{"compound": "reaction RhF5* → RhF4* + F* on Si-terminated MnP-type RhSi(011) (axes b < a < c) precovered with 7.6 F per nm²", "system": "cell cross-section 1.58 nm^2", "method": "harmonic transition-state theory on r²SCAN+rVV10//rev-vdW-DF2", "remark": "the same calculation in rev-vdW-DF2 missed its lab check on clean surfaces' barriers; the surface itself rearranges; an adsorbed state may be short-lived; the layer rearranges into a higher form than its reference, and a lower one may exist; the search may have missed a lower arrangement of the layer", "log10 of the backward rate constant in s⁻¹ (300 °C, per site at unit coverages)": -19.6}
{"compound": "exchange reaction SnCl2(g) + AlI3(g) → SnClI(g) + AlClI2(g)", "method": "ωB97M-V//ωB97X-D3(BJ)", "remark": "not checked against measurements", "reaction enthalpy at 298 K [kJ/mol]": -22.2, "Gibbs energy of reaction at 100 °C and 1 bar [kJ/mol]": -28.5, "Gibbs energy of reaction at 200 °C and 1 bar [kJ/mol]": -30.4, "Gibbs energy of reaction at 300 °C and 1 bar [kJ/mol]": -32.2, "Gibbs energy of reaction at 400 °C and 1 bar [kJ/mol]": -34.1}
{"compound": "amorphous In-Ga-Zn oxide (In:Ga:Zn = 1:2:1)", "system": "O atom (bonded to 2 Ga and 2 Zn at 1.88 to 2.23 Å), defect-free, quenched sample 6", "method": "HSE06 on r²SCAN geometries", "remark": "such values missed their lab check; a learned potential made the glass", "quadrupole coupling C_Q of ¹⁷O [MHz]": 4.03}
{"compound": "perovskite CaTiO3 with 4 Ca replaced by Sr and 4 Ti by Hf in a supercell of 8 formula units", "system": "one quasirandom arrangement, vanishing stress tensor, sp. gr. P1, pseudocubic directions labeled so that a ≤ b ≤ c", "method": "r²SCAN+rVV10", "remark": "not checked against measurements", "lattice constant a [Å]": 3.933, "lattice constant b [Å]": 3.950, "lattice constant c [Å]": 3.983, "volume per formula unit [Å³]": 61.86}
{"compound": "orthorhombic C1 Mo2", "space_group": "Pbcn, #60", "system": "diffusion of interstitial sulfur, in its stable configuration S displaces C and occupies its site, along [001], where diffusion is fastest", "method": "r²SCAN + harmonic transition-state theory", "remark": "not checked against measurements; the lowest interstitial has a host atom off its site, which may take a high barrier to reach; in the undisturbed crystal it would dissolve less, bind to vacancies more strongly and perhaps move faster; one saddle of the network is mostly a move of host atoms, with an assumed prefactor; most of the impurity would be trapped at vacancies, so a measured diffusivity would be lower; reaching this path from the most stable site may cost more", "log10 of the diffusivity in m²/s (100 °C)": -22.6, "log10 of the diffusivity in m²/s (400 °C)": -15.5, "log10 of the diffusivity in m²/s (800 °C)": -12.3, "activation energy of diffusion (Arrhenius slope at 400 °C) [eV]": 1.16, "log10 of the diffusion prefactor D0 in m²/s (400 °C)": -6.9}
{"compound": "amorphous In-Ga-Zn oxide (In:Ga:Zn = 3:1:1)", "system": "O atom (bonded to 3 In and 1 Zn; 3.12 Å from the defect) at an O vacancy with one H 2.7 Å away (charge -1; as H on metal; the missing O was bonded to 4 In; the metals nearest to the vacant site are In at 1.9 Å, In at 2.3 Å, In at 2.6 Å, In at 2.7 Å and In at 2.8 Å)", "method": "DFT (r2SCAN)", "remark": "not checked against measurements; a learned potential made the glass; it may ionize in a larger cell; metals trap two of the electrons, and in HSE06 such forms are almost never as stable as charge +1; without the cell's charged background, about 0.2 eV higher per unit of positive charge; with the core hole its sign may differ", "initial-state O 1s binding-energy shift (relative to its element's mean in the defect-free film) [eV]": 0.15, "initial-state O 1s binding-energy shift (relative to the same atom without the defect) [eV]": 0.20}
{"compound": "elementary step Zr(C2H5)Br3* → Zr(C2H4)Br3* + H* on D0₂₃-type ZrAl3(110) with Al termination", "method": "harmonic transition-state theory on r²SCAN+rVV10//rev-vdW-DF2", "remark": "the same calculation in rev-vdW-DF2 missed its lab check on barriers; the barrier may be too low, as DFT didn't follow the whole path", "log10 of the forward rate constant in s⁻¹ (200 °C)": 6.4, "log10 of the forward rate constant in s⁻¹ (300 °C)": 7.6, "log10 of the forward rate constant in s⁻¹ (400 °C)": 8.4, "log10 of the backward rate constant in s⁻¹ (300 °C, per site at unit coverages)": 6.4}
{"compound": "W(CO)6 on an isolated monolayer of WS2", "system": "0.72 intact molecules per nm²", "method": "r²SCAN+rVV10", "remark": "not checked against measurements", "adsorption energy (negative if bound) [eV]": -0.37}
{"compound": "cubic rocksalt (B1) AlN with calcium and tin substituting 8.33% and 8.33% of the cations, respectively", "system": "fully relaxed, single Al40Ca4Sn4N48 SQS", "method": "r²SCAN+rVV10", "mean Bader charge of Al [e]": 2.53, "mean Bader charge of Sn [e]": 2.23, "mean Bader charge of Ca [e]": 1.39, "mean Bader charge of N [e]": -2.41}
{"compound": "amorphous indium zinc oxide with an atomic In:Zn ratio of 1:3", "system": "O atom (bonded to 4 Zn; 2.82 Å from the defect) at an O vacancy holding one H (charge -1; as H on metal; the missing O was bonded to 1 In and 3 Zn; nearest metals Zn at 1.9 Å, Zn at 2.0 Å, Zn at 2.1 Å, In at 2.2 Å and Zn at 3.1 Å)", "method": "DFT (r2SCAN)", "remark": "not checked against measurements; a learned potential made the glass; it may ionize in a larger cell; metals trap two of the electrons, and in HSE06 such forms are almost never as stable as charge +1; without the cell's charged background, about 0.2 eV higher per unit of positive charge; with the core hole its sign may differ", "initial-state O 1s binding-energy shift (relative to its element's mean in the defect-free film) [eV]": 0.06, "initial-state O 1s binding-energy shift (relative to the same atom without the defect) [eV]": -0.05}
{"compound": "gaseous GaMe2Et", "system": "name: ethyldimethylgallium", "method": "binary-encounter-Bethe (BEB) theory on G0W0 levels//ωB97X-D3(BJ)", "remark": "not checked against measurements", "total electron-impact ionization cross section at 10 eV [Å²]": 0.119, "total electron-impact ionization cross section at 12 eV [Å²]": 0.667, "total electron-impact ionization cross section at 15 eV [Å²]": 2.28, "total electron-impact ionization cross section at 20 eV [Å²]": 6.09, "total electron-impact ionization cross section at 30 eV [Å²]": 11.3, "total electron-impact ionization cross section at 50 eV [Å²]": 15.3}
{"compound": "GaN(10-10), with one NH2 on each top Ga and one H on each top N", "system": "band of the Ga-N stretch of NH2 bonded to Ga (mixed with the antisymmetric Ga-N stretch of NH bonded to three Ga; 6 modes per cell), 1.0 nm² cell", "method": "r²SCAN+rVV10", "mean length of the stretching bonds [Å]": 1.891, "Cartesian force constant between the bond's two atoms (along the bond) [eV/Å²]": 13.5, "share of the named motion in the band [%]": 79}
{"compound": "CH3OH* dissociation to CH3O* and H* on the Ir(111) surface with 1.9 preadsorbed EtCp ligands per nm²", "system": "cell cross-section 1.61 nm^2", "method": "harmonic transition-state theory on r²SCAN+rVV10//rev-vdW-DF2", "remark": "the same calculation in rev-vdW-DF2 missed its lab check on clean surfaces' barriers; any barrier to entering the layer is left out", "log10 of the reaction probability per collision from the gas (300 °C, if the layer doesn't block it)": -2.2}
{"compound": "rhombohedral Ga2 O3", "space_group": "R-3c, #167", "system": "corundum lattice, sheared along [-1100] on the (0001) plane, remaining stresses kept at zero", "method": "DFT-PBEsol", "true shear stress (at 1.4% shear strain) [GPa]": 1.12, "true shear stress (at 3.5% shear strain) [GPa]": 2.77, "true shear stress (at 7% shear strain) [GPa]": 5.49, "true shear stress (at 10.5% shear strain) [GPa]": 8.00, "true shear stress (at 14% shear strain) [GPa]": 10.2}
{"compound": "fluorinated α-Al2O3 (0001) surface with an F coverage of 10.2 nm⁻²", "system": "reaction Al* + 3 F* + 3 CH3SH(g) → Al vacancy + Al(SCH3)3(g) + 3 HF(g) at a top Al atom (originally bonded to 3 F and 3 O), restructured surface, 1.37 nm² supercell", "method": "ωB97M-V//r²SCAN+rVV10", "remark": "r2SCAN+rVV10 missed its lab check on which materials etch; the surface has many rebuilt forms, and lower ones may exist", "overall reaction energy per atom removed [eV]": 6.95}
{"compound": "elementary step RuH2(PF3)4* → RuH2(PF3)3* + PF3* on RuAl(110) with mixed Al/Ru termination", "method": "optB88-vdW//rev-vdW-DF2", "remark": "this method puts whole depositions too far uphill; a pose with a barely broken bond is lower", "reaction energy (each species adsorbed separately) [eV]": -2.63}